{"formula": "orthorhombic CaNbO₃", "xc": "r2SCAN meta-GGA", "difference in %R between polarizations (λ = 633 nm) [points]": 35, "color coordinate difference a* − b*": 31.6}
{"formula": "Ba1 O3 Ta1", "sg": "Pm3̄m", "xc": "r2SCAN meta-GGA", "difference in %R between polarizations (λ = 633 nm) [points]": 0, "mean interband contribution to Im ε between 800 and 2500 nm": 0.2, "volume-normalized absorption cross-section of a small spherical particle in water, averaged over λ = 700–1350 nm [μm² per μm³]": 48.81, "volume-normalized absorption cross-section of a small spherical particle in water, averaged over λ = 400–700 nm [μm² per μm³]": 17.2}
{"formula": "Sc8C3OS4", "sg": "R-3m", "xc": "r2SCAN meta-GGA", "difference in %R between polarizations (λ = 633 nm) [points]": 3, "mean interband contribution to Im ε between 800 and 2500 nm": 1.3, "volume-normalized absorption cross-section of a small spherical particle in water, averaged over λ = 700–1350 nm [μm² per μm³]": 13.8, "volume-normalized absorption cross-section of a small spherical particle in water, averaged over λ = 400–700 nm [μm² per μm³]": 10.8}
{"formula": "Y2ON", "sg": "R-3m", "xc": "r2SCAN meta-GGA", "difference in %R between polarizations (λ = 633 nm) [points]": 15, "mean interband contribution to Im ε between 800 and 2500 nm": 3.3, "volume-normalized absorption cross-section of a small spherical particle in water, averaged over λ = 700–1350 nm [μm² per μm³]": 4.7, "volume-normalized absorption cross-section of a small spherical particle in water, averaged over λ = 400–700 nm [μm² per μm³]": 56.7}
{"formula": "LuNi2O4", "sg": "Fd-3m", "xc": "r2SCAN meta-GGA", "difference in %R between polarizations (λ = 633 nm) [points]": 0, "color coordinate difference a* − b*": 1.6}
{"formula": "N3 Sc4 Zn1", "sg": "P6₃/mmc", "xc": "r2SCAN meta-GGA", "difference in %R between polarizations (λ = 633 nm) [points]": 28, "mean interband contribution to Im ε between 800 and 2500 nm": 21.2, "volume-normalized absorption cross-section of a small spherical particle in water, averaged over λ = 700–1350 nm [μm² per μm³]": 12.2, "volume-normalized absorption cross-section of a small spherical particle in water, averaged over λ = 400–700 nm [μm² per μm³]": 21.9}
{"formula": "Ca1 N2 Ta1", "sg": "R3̄m", "case": "wavelength: 633, thickness: 10", "xc": "DFT (PBEsol)", "difference in %R between polarizations (λ = 633 nm) [points]": 24, "volume-normalized absorption cross-section of a small spherical particle in water, averaged over λ = 400–700 nm [μm² per μm³]": 17.2, "volume-normalized absorption cross-section of a small spherical particle in water, averaged over λ = 700–1350 nm [μm² per μm³]": 18.3, "mean interband contribution to Im ε between 800 and 2500 nm": 1.6}
{"formula": "La5 Si1 Te4", "sg": "I4/m", "xc": "r2SCAN meta-GGA", "difference in %R between polarizations (λ = 633 nm) [points]": 2, "mean interband contribution to Im ε between 800 and 2500 nm": 2.9, "volume-normalized absorption cross-section of a small spherical particle in water, averaged over λ = 700–1350 nm [μm² per μm³]": 16.1, "volume-normalized absorption cross-section of a small spherical particle in water, averaged over λ = 400–700 nm [μm² per μm³]": 13.9}
{"formula": "In5 O8 Zn1", "sg": "F4̄3m", "xc": "r2SCAN meta-GGA", "difference in %R between polarizations (λ = 633 nm) [points]": 0, "color coordinate difference a* − b*": 16.4}
{"formula": "Ba5YO6", "sg": "C2/m", "xc": "r2SCAN meta-GGA", "difference in %R between polarizations (λ = 633 nm) [points]": 1}
{"formula": "B2 C2 La1", "sg": "P4/mbm", "case": "wavelength: 633, thickness: 10", "xc": "DFT (PBEsol)", "difference in %R between polarizations (λ = 633 nm) [points]": 2, "volume-normalized absorption cross-section of a small spherical particle in water, averaged over λ = 400–700 nm [μm² per μm³]": 14.4, "volume-normalized absorption cross-section of a small spherical particle in water, averaged over λ = 700–1350 nm [μm² per μm³]": 17.8, "mean interband contribution to Im ε between 800 and 2500 nm": 3.8}
{"formula": "Ba1 S8 Zr4", "sg": "R3̄m", "xc": "r2SCAN meta-GGA", "difference in %R between polarizations (λ = 633 nm) [points]": 3, "mean interband contribution to Im ε between 800 and 2500 nm": 0.5, "volume-normalized absorption cross-section of a small spherical particle in water, averaged over λ = 700–1350 nm [μm² per μm³]": 13.2, "volume-normalized absorption cross-section of a small spherical particle in water, averaged over λ = 400–700 nm [μm² per μm³]": 7.7}
{"formula": "F3 Li4", "sg": "R3̄m", "xc": "r²SCAN+rVV10", "difference in %R between polarizations (λ = 633 nm) [points]": 87}
{"formula": "orthorhombic SrNbO₃", "xc": "r²SCAN+rVV10", "difference in %R between polarizations (λ = 633 nm) [points]": 5}
{"formula": "digenite (Cu₉S₅)", "xc": "r²SCAN+rVV10", "difference in %R between polarizations (λ = 633 nm) [points]": 4}
{"formula": "Ca2VO4", "sg": "I4/mmm", "xc": "r2SCAN meta-GGA", "difference in %R between polarizations (λ = 633 nm) [points]": 8, "mean interband contribution to Im ε between 800 and 2500 nm": 0.1, "volume-normalized absorption cross-section of a small spherical particle in water, averaged over λ = 700–1350 nm [μm² per μm³]": 13.8, "volume-normalized absorption cross-section of a small spherical particle in water, averaged over λ = 400–700 nm [μm² per μm³]": 3.5}
{"formula": "Li4 O5 Re1", "sg": "I4/m", "xc": "r2SCAN meta-GGA", "difference in %R between polarizations (λ = 633 nm) [points]": 16, "mean interband contribution to Im ε between 800 and 2500 nm": 0.9, "volume-normalized absorption cross-section of a small spherical particle in water, averaged over λ = 700–1350 nm [μm² per μm³]": 14.1, "volume-normalized absorption cross-section of a small spherical particle in water, averaged over λ = 400–700 nm [μm² per μm³]": 1.1}
{"formula": "Cu2 Na1 Te2", "sg": "P3̄m1", "xc": "r2SCAN meta-GGA", "difference in %R between polarizations (λ = 633 nm) [points]": 16}
{"formula": "Ba2 Na1 O1", "sg": "Cmme", "xc": "r2SCAN meta-GGA", "difference in %R between polarizations (λ = 633 nm) [points]": 4}
{"formula": "TaWSe4", "sg": "P-6m2", "xc": "r2SCAN meta-GGA", "difference in %R between polarizations (λ = 633 nm) [points]": 6}
{"formula": "KBaAg2Te4", "sg": "I4mm", "xc": "r²SCAN+rVV10", "difference in %R between polarizations (λ = 633 nm) [points]": 33, "color coordinate difference a* − b*": 31.2}
{"formula": "Y5Se7", "sg": "C2/m", "xc": "r²SCAN+rVV10", "difference in %R between polarizations (λ = 633 nm) [points]": 6, "mean interband contribution to Im ε between 800 and 2500 nm": 3.6, "volume-normalized absorption cross-section of a small spherical particle in water, averaged over λ = 700–1350 nm [μm² per μm³]": 7.1, "volume-normalized absorption cross-section of a small spherical particle in water, averaged over λ = 400–700 nm [μm² per μm³]": 1.9}
{"formula": "La5 Te7", "sg": "C2/m", "xc": "r2SCAN meta-GGA", "difference in %R between polarizations (λ = 633 nm) [points]": 3, "mean interband contribution to Im ε between 800 and 2500 nm": 2.7, "volume-normalized absorption cross-section of a small spherical particle in water, averaged over λ = 700–1350 nm [μm² per μm³]": 2.06, "volume-normalized absorption cross-section of a small spherical particle in water, averaged over λ = 400–700 nm [μm² per μm³]": 4.5}
{"formula": "Ca1 Se4 Y3", "sg": "Cmmm", "xc": "r²SCAN+rVV10", "difference in %R between polarizations (λ = 633 nm) [points]": 8, "color coordinate difference a* − b*": -42.4}
{"formula": "La2Bi2O7", "sg": "Fd-3m", "xc": "r2SCAN meta-GGA", "difference in %R between polarizations (λ = 633 nm) [points]": 0}
{"formula": "MnNb3S6", "sg": "P6322", "xc": "r2SCAN meta-GGA", "difference in %R between polarizations (λ = 633 nm) [points]": 12, "mean interband contribution to Im ε between 800 and 2500 nm": 1.6, "volume-normalized absorption cross-section of a small spherical particle in water, averaged over λ = 700–1350 nm [μm² per μm³]": 1.36, "volume-normalized absorption cross-section of a small spherical particle in water, averaged over λ = 400–700 nm [μm² per μm³]": 8.2}
{"formula": "Ag1 Mg3 Se4", "sg": "Pm3̄m", "xc": "r²SCAN+rVV10", "difference in %R between polarizations (λ = 633 nm) [points]": 0, "color coordinate difference a* − b*": 21.5}
{"formula": "Li2AuSn", "sg": "F-43m", "xc": "r2SCAN meta-GGA", "difference in %R between polarizations (λ = 633 nm) [points]": 0}